Q: What does r2SCAN meta-GGA give for cubic OsAs12O20 (space group I23)?
A: The ρ is 5.55 g/cm³, the E_hull (compound itself excluded from the hull) is 256 meV per atom and the cohesive energy is 4.00 eV/atom.

Q: What does GGA-PBEsol give for trigonal BiGaTeO6 (space group P312)?
A: The ρ is 7.20 g/cm³ and the E_hull (compound itself excluded from the hull) is -27 meV per atom.

Task: estimate the r2SCAN meta-GGA result for monoclinic Na2ZnGeO4 (space group Pc).
Answer: ρ 3.89 g/cm³, E_hull (compound itself excluded from the hull) -20 meV per atom and cohesive energy 4.25 eV/atom

In experiments on CaSiF6 (phase not stated), the density is 2.66 g/cm³ (291 K).
Task: estimate the r2SCAN meta-GGA result for CaSiF6 (space group Fm-3m).
Answer: ρ 2.49 g/cm³, E_hull (compound itself excluded from the hull) 5 meV per atom and cohesive energy 5.24 eV/atom

Task: estimate the r²SCAN+rVV10 result for orthorhombic AgZnGaTe3 (space group C2221).
Answer: ρ 5.89 g/cm³, E_hull (compound itself excluded from the hull) 8 meV per atom and cohesive energy 2.94 eV/atom

Task: estimate the r2SCAN meta-GGA result for YTi2Fe9 (space group P4/mbm).
Answer: ρ 6.78 g/cm³, E_hull (compound itself excluded from the hull) -7 meV per atom, cohesive energy 4.75 eV/atom and D(EF) 0.55 per eV per atom

Experimentally, SrCu2GeSe4 (Ama2) has a density of 5.279 g/cm³ (orthorhombic, single crystal, from X-ray cell).
Q: What does r2SCAN meta-GGA give for SrCu2GeSe4 (space group Ama2)?
A: The ρ is 5.24 g/cm³, the E_hull (compound itself excluded from the hull) is 12 meV per atom and the cohesive energy is 3.76 eV/atom.

Q: What does r²SCAN+rVV10 give for orthorhombic K2MgTe2 (space group Ibam)?
A: The ρ is 3.22 g/cm³, the E_hull (compound itself excluded from the hull) is -24 meV per atom and the cohesive energy is 2.97 eV/atom.

Task: estimate the r²SCAN+rVV10 result for Tl2Te2O5 (space group P21/c).
Answer: ρ 7.67 g/cm³, E_hull (compound itself excluded from the hull) -13 meV per atom and cohesive energy 3.74 eV/atom

Task: estimate the r²SCAN+rVV10 result for monoclinic Zn2Si2As3P (space group C2).
Answer: ρ 4.46 g/cm³, E_hull (compound itself excluded from the hull) 3 meV per atom and cohesive energy 3.51 eV/atom

Task: estimate the r2SCAN meta-GGA result for hexagonal SrAl9ZrO15(BO3) (space group P63/m).
Answer: ρ 4.26 g/cm³ and cohesive energy 6.56 eV/atom

When OsSi (P213) is measured, the density is 13.71 g/cm³ (FeSi type).
Q: What does r2SCAN meta-GGA give for FeSi-type OsSi (space group P213)?
A: The ρ is 13.46 g/cm³, the E_hull (compound itself excluded from the hull) is -2 meV per atom and the cohesive energy is 6.77 eV/atom.

Q: What does r2SCAN meta-GGA give for tetragonal CuCd4Se5 (space group I-4)?
A: The ρ is 5.61 g/cm³, the E_hull (compound itself excluded from the hull) is 54 meV per atom, the cohesive energy is 2.68 eV/atom and the D(EF) is 0.53 per eV per atom.

Q: What does r2SCAN meta-GGA give for Fe4CoAl5 (space group P4/mmm) (no spin)?
A: The ρ is 6.06 g/cm³, the cohesive energy is 4.30 eV/atom and the D(EF) is 1.162 per eV per atom.

Task: estimate the r2SCAN meta-GGA result for monoclinic Na4Zn3S5 (space group C2).
Answer: ρ 2.99 g/cm³, E_hull (compound itself excluded from the hull) 69 meV per atom and cohesive energy 3.04 eV/atom

Q: What does r2SCAN meta-GGA give for Er2Ni3B6 (space group Cmmm)?
A: The ρ is 8.47 g/cm³, the E_hull (compound itself excluded from the hull) is -13 meV per atom and the D(EF) is 0.33 per eV per atom.

Task: estimate the r2SCAN meta-GGA result for Zn2SnGeSb4 (space group I-4).
Answer: ρ 5.60 g/cm³, E_hull (compound itself excluded from the hull) 14 meV per atom and cohesive energy 2.61 eV/atom

Q: What does r2SCAN meta-GGA give for Sr2NiSi (space group Pmmn)?
A: The ρ is 4.05 g/cm³, the E_hull (compound itself excluded from the hull) is 88 meV per atom, the cohesive energy is 3.56 eV/atom and the D(EF) is 0.42 per eV per atom.

Task: estimate the r²SCAN+rVV10 result for monoclinic CaBi4S7 (space group C2/m).
Answer: ρ 5.97 g/cm³, E_hull (compound itself excluded from the hull) 13 meV per atom and cohesive energy 3.61 eV/atom

Q: What does r2SCAN meta-GGA give for CaNi2Zn3 (space group P6/mmm)?
A: The ρ is 6.37 g/cm³, the E_hull (compound itself excluded from the hull) is -37 meV per atom, the cohesive energy is 2.94 eV/atom and the D(EF) is 0.50 per eV per atom.

Task: estimate the r2SCAN meta-GGA result for BaCaSn2 (space group Cmcm).
Answer: ρ 5.03 g/cm³, E_hull (compound itself excluded from the hull) 35 meV per atom, cohesive energy 3.42 eV/atom and D(EF) 0.32 per eV per atom

Experimentally, TeO3 (R-3c) has a density of 5.07 g/cm³.
Q: What does r2SCAN meta-GGA give for β-tellurium trioxide?
A: The ρ is 6.32 g/cm³, the E_hull (compound itself excluded from the hull) is -52 meV per atom and the cohesive energy is 3.63 eV/atom.

Q: What does r²SCAN+rVV10 give for monoclinic NaAs (space group P21/c)?
A: The ρ is 3.54 g/cm³, the E_hull (compound itself excluded from the hull) is -31 meV per atom and the cohesive energy is 2.61 eV/atom.

Task: estimate the r2SCAN meta-GGA result for cubic CuCoMn4S8 (space group F-43m).
Answer: ρ 4.10 g/cm³, E_hull (compound itself excluded from the hull) 5 meV per atom, cohesive energy 4.04 eV/atom and D(EF) 0.31 per eV per atom